Computed values

hydroxylated (1̄11) face of monoclinic-phase HfO₂ bearing 2.3 terminal and 2.3 bridging OH groups per square nanometer, surface Hf atom (bonded to 6 O, and to O of the adsorbate; 1.6 Å below the adsorbate-free surface's top heavy atom; one of 2 alike) beside the adsorbed product of the step O-Si(OEt)3* + H2O → O-Si(OH)(OEt)2* + EtOH (earlier: Si(OEt)4 binds at O-H and loses OEt as EtOH), adsorbate coverage of 0.76 per nm² by r2SCAN+rVV10 (remark: the product may have lower forms) => shortest bond length Hf-O 2.03 Å, longest bond length Hf-O 2.22 Å, bond length Hf-O (to the adsorbate) 2.19 Å
bixbyite In2O3 (Ia-3), N on O's site next to Zn on In's site, charge +2, spin 1, on the In site with 6 O at a mean 2.19 Å, about C1 symmetry, nucleus: In with 5 O at 2.10 to 2.17 Å, 3.35 Å from the atom with the most spin by r2SCAN on HSE06 geometries (remark: the isotropic part lacks core polarization) => isotropic ¹¹⁵In hyperfine coupling a 19.7 MHz, axial ¹¹⁵In hyperfine coupling b (A∥ = a + 2b) 3.06 MHz
B on Si's site with added H near the interface of HfO2/SiO2 on Si0.75Ge0.25(001) strained to Si, 0.0 Å into the Si0.75Ge0.25 from interface 1, the upper (001) face of Si0.75Ge0.25 against SiO2 by DFT (r2SCAN) (remark: one site in one model; one charge is only metastable; the same calculation in HSE06 missed its lab check) => transition level above valence band of Si0.75Ge0.25 (0/-2) 1.36 eV
reaction RuF₅(g) + Si₂Cl₆(g) → Ru(SiCl₃)F₄(g) + SiCl₃F(g) by ωB97M-V on a saddle from the learned potential OrbMol-v2 (remark: not checked against measurements; DFT didn't confirm this saddle) => transition-state electronic energy relative to the separated reactants (quartet path, step 1 of 2) -21.0 kJ/mol, transition-state electronic energy relative to the separated reactants (quartet path, step 2 of 2) -122.1 kJ/mol
titanium trialuminide (I4/mmm), S bound to the Al vacancy, energetically preferred Al site, S adjacent to 4 Ti and 8 Al, includes forming the vacancy, S₂ gas as the sulfur source, removed atom going to pure aluminum by r2SCAN+rVV10 on rescaled r2SCAN geometries (remark: not checked against measurements) => solution energy (without zero-point energy) -0.87 eV, solution energy (with zero-point energy from r2SCAN) -0.84 eV
interstitial H near the interface of pseudomorphic Ge on Si(001), 0.0 Å into the Si from interface 1, bonded to 1 Ge + 1 Si at charge +1, bonded to 1 Si at charge -1 by DFT (r2SCAN) (remark: one site in one model; one charge is only metastable; the same calculation in HSE06 missed its lab check) => transition level above valence band of Ge (+1/0) -0.02 eV, transition level above valence band of Ge (+1/-1) -0.28 eV, transition level above valence band of Ge (0/-1) -0.53 eV
clean Rh(111), C atom (in C4H10NSi; bonded to 2 H, N and C; one of 2 alike) of reacted SiH3(NEt2) (split into C4H10NSi (on Rh) and 3 × H (on Rh)), adsorbate coverage of 1.01 per nm² by PBEsol ΔSCF on r2SCAN+rVV10 geometries (remark: its lab check passed, but had no case like this; other products may be lower; the hole is probably overscreened in this small cell) => core-level C 1s binding energy (from the Fermi level, calibrated to one measured line) 285.60 eV
Au_2/(2×1)-O/W(110) (θ_O = 0.5 ML, O at 3-fold hollow sites), without surface reaction by r2SCAN+rVV10 (remark: this method missed its lab check) => energy of the heaped or upright form less the flat-lying form 1.51 eV
MFM capacitor at V = 0 (film: Pca21 Hf₀.₅Zr₀.₅O₂ (001), both electrodes: TiN (111) with Ti termination), 8 cation planes thick, ordered alloy, rock-salt TiN strained to fit the film, abrupt single-domain model, polarization counted from cubic fluorite, with Ru in place of the metal of the electrode's first plane at its top interface by PBEsol with a finer k-mesh on r2SCAN+rVV10 geometries (remark: not checked against measurements) => energy difference between the polarities (polarized up minus down) -1.18 J/m²
NiCl₂(101̄4) with an extra NiCl₂ formula unit, reaction NiBr* + Cl* + HBr(g) → NiBr2* + HCl(g) at the added Ni atom (originally bonded to 4 Cl), A = 1.44 nm² per surface cell by RPBE//r2SCAN+rVV10 (remark: not checked against measurements; its electronic state is in doubt) => reaction energy of the ligand's uptake -0.02 eV
InGaZnO4 (R3m) with Re on 11.1% of the Ga sites (1.4×10²¹ cm⁻³), crystal with Ga and Zn in separate layers, periodic array of neutral dopants, at the undoped r2SCAN lattice, site symmetry m, no spin-orbit coupling by TASK on r2SCAN geometries (remark: not checked against measurements; another form is close in energy, and other methods may prefer it) => band velocity relative to the undoped band's (corrected for the array's band folding, conduction band, at the level that one electron per dopant would reach) 0.96, spectral weight kept by the unfolded band (conduction band, at the level that one electron per dopant would reach) 94 %, share of the band on Re (conduction band, at the level that one electron per dopant would reach) 3.9 %, share of the band on the replaced atom before doping (conduction band, at the level that one electron per dopant would reach) 2.1 %
alpha-quartz silica, defect pair of S incorporated on the O sublattice and F incorporated on the O sublattice, charge 0, spin 1/2, about C1 symmetry, nucleus: O with 2 Si at 1.60 to 1.61 Å, 2.97 Å from the atom with the most spin by PBEsol on HSE06 geometries (remark: this charge is never the stable one) => isotropic ¹⁷O hyperfine coupling a -55.3 MHz, axial ¹⁷O hyperfine coupling b (A∥ = a + 2b) -6.99 MHz, quadrupole coupling eQVzz/h of ¹⁷O -5.42 MHz, net spin on the atom (in its Voronoi cell) 0.084 electrons
Ru(0001)-p(2×2)-O (θ = 1/4, hcp sites), Hf atom (in C13H17HfO; bonded to O and 10 C, and to O of the surface) of reacted Hf(MeCp)2Me(OMe) (split into C13H17HfO (on O) and CH3 (on Ru)), adsorbate coverage of 0.57 per nm² by r2SCAN on r2SCAN+rVV10 geometries (remark: other products may be lower) => Bader charge of Hf (ground state) 2.31 e, Bader charge of Hf (with the core hole, counting its charge) 2.21 e, adsorbate's gain of Bader electrons with the core hole (which overstates the charge transfer) 0.62
SiH₃SiH* → SiH₃* + SiH* on HfSi(210) (Si-term., b < c < a) by r2SCAN+rVV10//rev-vdW-DF2 (remark: not checked against measurements; an adsorbate has partly split) => reaction energy (each species adsorbed separately) 0.15 eV
[Sn(C₆H₅O₇)(OH)₃]2− in water, octahedral, singlet, ligand bound by 1 alcohol O and 2 carboxyl O, protonated at carboxyl O; ligand, in any protonation state: citrate by B3LYP-D4/C-PCM with no outer waters => highest harmonic wavenumber 3795 cm-1
OsAl (Pm-3m), free-standing 1.82 nm thick (111) film, 21 atomic layers, both faces Al-terminated, 300 K, current along [1-21] by PBEsol + non-self-consistent spin-orbit coupling on rescaled r2SCAN geometries (remark: not checked against measurements) => ballistic conductance per width (Fermi level shifted by -0.2 eV) 19.5 G₀/nm, ballistic conductance per width (Fermi level shifted by -0.1 eV) 18.0 G₀/nm, ballistic conductance per width (Fermi level shifted by +0.1 eV) 16.1 G₀/nm, ballistic conductance per width (Fermi level shifted by +0.2 eV) 16.1 G₀/nm
Mg₃CdTe₄ (P4̄3m), Mo incorporated on the Mg sublattice, atomically ordered alloy by DD-RSH-CAM => zero phonon line (electron capture at charge +1) 2.00 eV, relaxation energy (electron capture at charge +1) 0.39 eV, mean phonon energy (electron capture at charge +1) 20 meV, lower bound on the Huang Rhys factor (electron capture at charge +1) 19.4, classical barrier to nonradiative capture (electron capture at charge +1) 1.67 eV, emission peak if radiative (electron capture at charge +1) 1.61 eV
cubic scandium oxide (Ia3̄), defect pair of H at an interstitial site and Mg incorporated on the Sc sublattice, charge 0, C1 symmetry, local vibrational mode: the 2nd highest of 3, a bend or wag of H across its bond to O by HSE06 at r2SCAN's lattice => harmonic wavenumber 1235 cm-1
reaction Ti(N(CH3)2)3(Cp)* → Ti(CH3NCH2)(N(CH3)2)2(Cp)* + H* on Si-terminated C54-TiSi2(111) precovered with 4.4 I per nm², lateral cell area: 1.82 nm² by r2SCAN+rVV10//rev-vdW-DF2 (remark: the same calculation in rev-vdW-DF2 missed its lab check on clean surfaces' barriers) => activation barrier from the adsorbed reactant 0.74 eV, energy of the transition state relative to the gas-phase reactant 0.14 eV
SiH(CH₂CH₃)(CH₃)₂ + Zn(C₂H₅)₂ → SiH(CH₂CH₃)₂(CH₃) + Zn(C₂H₅)(CH₃) ligand-exchange transition state in the gas phase, reaction path with spin multiplicity 1 by ωB97X-D3(BJ) => Si-C distance (breaking bond) 2.16 Å, Si-C Mayer bond order (breaking bond) 0.63, Zn-C distance (breaking bond) 2.12 Å, Zn-C Mayer bond order (breaking bond) 0.53, Si-C distance (forming bond) 2.20 Å, Si-C Mayer bond order (forming bond) 0.56
beryllium oxide (P6₃mc), mode I cleavage on (0001), wz, cut across a 1.65 Å interplanar spacing, Be/O terminations on opposite sides by DFT (r2SCAN) (remark: not checked against measurements) => peak traction (in rigid separation) 57.9 GPa, opening at the peak traction 0.6 Å
N dangling bond backed by two Si, with the N replaced by Se, near the interface of Si₃N₄ on polar GaN, depth 2.5 Å in a-Si₃N₄ from interface 2 with the N face (0001̄) of GaN by TASK (remark: one site in one model; the glass itself may hold the carrier; the same calculation in HSE06 missed its lab check) => transition level above valence band of GaN (+2/+1) 0.87 eV
an NbOI2-type monolayer of TaOClBr (Cl and Br on alternate bridges, with the metals paired across Cl), in a form with the metals paired across the other halogen, from a polar start, on its own relaxed lattice by r2SCAN+rVV10 (remark: not checked against measurements; it has no polar well) => energy relative to the polar form -8.03 meV per 8-atom cell
gas-phase abstraction Co(EtCp)2 + OH → Co(cyclo[C(CH2CH2)CHCHCHCH])(EtCp) + H2O by ωB97M-V//ωB97X-D3(BJ) (remark: this method missed its lab check on activation energies) => activation enthalpy at 298 K (from separated reactants, triplet path) -4.5 kJ/mol
amorphous Ga-Zn oxide (Ga:Zn = 2:1), Ga atom (with a share of the trapped electrons; neighbours O at 1.83, 1.86 and 1.91 Å; nearest metal Ga at 2.63 Å; 1.59 Å from the defect) at an O vacancy (charge 0; the missing O was bonded to 3 Ga; nearest metals Ga at 1.4 Å, Ga at 1.6 Å, Ga at 2.0 Å, Zn at 3.4 Å and Ga at 3.5 Å) by DFT (r2SCAN) (remark: such values missed their lab check; a learned potential made the glass) => quadrupole coupling C_Q of ⁷¹Ga 14.4 MHz, field-gradient asymmetry η 0.33
indium phosphide (F4̄3m), In-site Ga at the 30° P-core Shockley partial, Burgers vector 1/6⟨112⟩, line along ⟨110⟩, glide plane (111), core structure: glide set, with its core atoms paired along the line, one defect per 16.7 Å of line by dielectric-dependent r2SCAN hybrid on r2SCAN geometries (remark: the same calculation in r2SCAN missed its lab check in Si) => binding energy to the dislocation (positive if they attract, charge 0) 0.15 eV
V_O in amorphous In-Sn-O (In:Sn = 5:1 at. ratio) by HSE06 (relaxed in HSE06) (remark: a learned potential made the glass; probably too shallow; leaves out levels buried in the valence band; some of its traps are shallow in r2SCAN, and may ionise in a larger cell) => standard deviation over sites of the filled Kohn-Sham defect level (charge 0) 0.17 eV
amorphous In-Ga-Zn oxide (In:Ga:Zn = 2:1:3), O atom (bonded to 2 In and 1 Ga; to 3 In and 1 Ga without the defect; 2.25 Å from the defect) at an O vacancy (charge +2; the missing O was bonded to 3 In and 1 Zn; nearest metals Zn at 2.1 Å, In at 2.2 Å, In at 2.4 Å, In at 2.6 Å and In at 3.5 Å) by DFT (r2SCAN) (remark: such values missed their lab check; a learned potential made the glass; includes a lasting rearrangement of the glass) => quadrupole coupling C_Q of ¹⁷O 6.00 MHz, field-gradient asymmetry η 0.44
Si₃N₄ on the polar planes of Al₀.₂₅Ga₀.₇₅N, Ga atom (bonded to 4 N at 1.92 to 1.95 Å; 2.2 Å from the defect's centre; 6.0 Å into the Al0.25Ga0.75N from the interface at the metal face (0001) of Al0.25Ga0.75N) at interstitial H (charge +1; 3.9 Å into the Al0.25Ga0.75N from the interface at the metal face (0001) of Al0.25Ga0.75N) in a stack by r2SCAN ΔSCF on HSE06 geometries (remark: atoms' shifts narrowly missed their lab check; one small model of the interface) => core-level Ga 2p binding-energy shift (relative to the mean line inside the Al0.25Ga0.75N without the defect) 0.44 eV
bond scission in SiH₂Cl₂* yielding SiHCl₂* + H* on Si-terminated Mo₃Si(110) after adsorption of an additional 8.9 Si atoms nm⁻², lateral cell area: 1.35 nm² by harmonic transition-state theory on rev-vdW-DF2 (remark: this method missed its lab check on clean surfaces' barriers) => log10 of the forward rate constant in s⁻¹ (200 °C) 8.6, log10 of the forward rate constant in s⁻¹ (300 °C) 9.1, log10 of the forward rate constant in s⁻¹ (400 °C) 9.4, log10 of the backward rate constant in s⁻¹ (300 °C, per site at unit coverages) 2.5, log10 of the reaction probability per collision from the gas (300 °C) -2.9
the reaction Me-amd* + HI* → HMe-amd* + I* on Co(0001), HMe-amd: N,N'-dimethylacetamidine, Me-amd: N,N'-dimethylacetamidinate by RPBE//rev-vdW-DF2 (remark: not checked against measurements) => reaction energy (each species adsorbed separately) -1.44 eV
gas-phase MoO₂F₂···SiH(CH₃)₃ adduct formed prior to ligand exchange to MoH(O)₂F and SiF(CH₃)₃, singlet spin state by ωB97X-D3(BJ) => Mo-F distance (bond that the reaction breaks) 1.86 Å, Mo-F Mayer bond order (bond that the reaction breaks) 0.79, Si-H distance (bond that the reaction breaks) 1.51 Å, Si-H Mayer bond order (bond that the reaction breaks) 0.77, Mo-H distance (bond that the reaction forms) 2.31 Å, Mo-H Mayer bond order (bond that the reaction forms) 0.17